{"compound": "the gas-phase ion-pair formation e⁻ + IrCl(CO)3 → Ir(CO)3⁺ + Cl⁻ + e⁻", "method": "r2SCAN-D4//ωB97X-D3(BJ)", "remark": "not checked against measurements", "thermodynamic threshold energy at 0 K [eV]": 8.30}
{"compound": "electron-attachment-induced fragmentation of vapor-phase Mo(O)H into MoH⁻ and neutral O", "method": "r2SCAN-D4//ωB97X-D3(BJ)", "remark": "not checked against measurements; a ground state's spin is unsure", "thermodynamic threshold energy at 0 K [eV]": 5.56}
{"compound": "TaF2Cl2⁺ formation from gas-phase TaF2Cl3 (e⁻ + TaF2Cl3 → TaF2Cl2⁺ + Cl + 2e⁻)", "method": "ωB97M-V//ωB97X-D3(BJ)", "remark": "not checked against measurements", "thermodynamic threshold energy at 0 K [eV]": 11.39}
{"compound": "gas-phase dissociative electron attachment e⁻ + Si(CH2SiMe3)Cl3 → SiCl3⁻ + CH2SiMe3", "method": "ωB97M-V//ωB97X-D3(BJ)", "remark": "not checked against measurements", "thermodynamic threshold energy at 0 K [eV]": 1.12}
{"compound": "electron-induced dipolar dissociation of gaseous GeI2 into I⁻ and GeI⁺", "method": "CCSD(T)//ωB97X-D3(BJ)", "remark": "not checked against measurements", "thermodynamic threshold energy at 0 K [eV]": 6.84}
{"compound": "electron-induced dipolar dissociation of gaseous C2F5Cl into F⁻ and CF2ClCF2⁺", "system": "parent molecule: chloropentafluoroethane", "method": "PBE0-D3(BJ)//ωB97X-D3(BJ)", "remark": "not checked against measurements", "thermodynamic threshold energy at 0 K [eV]": 10.85}
{"compound": "electron-induced loss of a singly charged oxygen cation from gas-phase PO2I leaving neutral POI and 2 free electrons", "method": "PBE0-D3(BJ)//ωB97X-D3(BJ)", "remark": "not checked against measurements", "thermodynamic threshold energy at 0 K [eV]": 18.79}
{"compound": "gas-phase reaction e + TiCl(OH)2 → OH⁺ + TiCl(OH) + 2e", "method": "PBE0-D3(BJ)//ωB97X-D3(BJ)", "remark": "not checked against measurements", "thermodynamic threshold energy at 0 K [eV]": 17.87}
{"compound": "the gas-phase dissociative electron attachment e⁻ + GaF3(OMe2) → GaF2(OMe2) + F⁻", "method": "B2GP-PLYP-D3(BJ)//ωB97X-D3(BJ)", "remark": "not checked against measurements", "thermodynamic threshold energy at 0 K [eV]": 2.26}
{"compound": "gas-phase dissociative electron attachment e⁻ + Te(NMe2) → Te⁻ + NMe2", "method": "B2GP-PLYP-D3(BJ)//ωB97X-D3(BJ)", "remark": "not checked against measurements", "thermodynamic threshold energy at 0 K [eV]": 0.07}
{"compound": "gas-phase dissociative electron attachment e⁻ + Ge(OMe)3 → Ge(OMe)2 + OCH3⁻", "method": "PBE0-D3(BJ)//ωB97X-D3(BJ)", "remark": "not checked against measurements", "thermodynamic threshold energy at 0 K [eV]": 0.06}
{"compound": "gas-phase ion-pair formation e⁻ + InMe2(GeH3) → InMe(GeH3)⁺ + CH3⁻ + e⁻", "method": "PBE0-D3(BJ)//ωB97X-D3(BJ)", "remark": "not checked against measurements", "thermodynamic threshold energy at 0 K [eV]": 8.56}
{"compound": "the gas-phase dissociative ionization e⁻ + TeMe(CF3) → Te(CF3)⁺ + CH3 + 2 e⁻", "method": "ωB97M-V//ωB97X-D3(BJ)", "remark": "not checked against measurements", "thermodynamic threshold energy at 0 K [eV]": 11.60}
{"compound": "electron-attachment-induced NH3 loss from gas-phase Fe(CO)4(NH3) giving Fe(CO)4⁻", "method": "B2GP-PLYP-D3(BJ)//ωB97X-D3(BJ)", "remark": "not checked against measurements; the double hybrid and the other functionals disagree; spin-contaminated", "thermodynamic threshold energy at 0 K [eV]": 0.20}
{"compound": "dissociative electron attachment to gas-phase ReOCl3 yielding O⁻ and ReCl3", "method": "r2SCAN-D4//ωB97X-D3(BJ)", "remark": "not checked against measurements", "thermodynamic threshold energy at 0 K [eV]": 5.13}
{"compound": "gas-phase ion-pair process e⁻ + MgBr(NH2) → MgBr⁺ + NH2⁻ + e⁻", "method": "PBE0-D3(BJ)//ωB97X-D3(BJ)", "remark": "not checked against measurements", "thermodynamic threshold energy at 0 K [eV]": 10.49}